{"formula": "post-reactive complex in the gas-phase abstraction reaction of MoCl4 with SiCl3 to give MoCl3 and SiCl4", "case": "quartet", "xc": "ωB97X-D3(BJ)", "Mo-Cl distance (bond that the reaction breaks) [Å]": 3.06, "Mo-Cl Mayer bond order (bond that the reaction breaks)": 0.15, "Si-Cl distance (bond that the reaction forms) [Å]": 2.04, "Si-Cl Mayer bond order (bond that the reaction forms)": 1.13}
{"formula": "gas-phase reaction of MoOCl3 with (CH3)2NNH2 giving MoO(CH3N(CH3)NH)Cl2 and HCl", "xc": "ωB97X-D3(BJ)", "Mo-Cl distance (reacting bond in the first reactant) [Å]": 2.24, "Mo-Cl Mayer bond order (reacting bond in the first reactant)": 1.09, "Hirshfeld charge on the Mo in the first reactant [e]": 0.76, "H-N distance (reacting bond in the second reactant) [Å]": 1.01, "H-N Mayer bond order (reacting bond in the second reactant)": 0.99}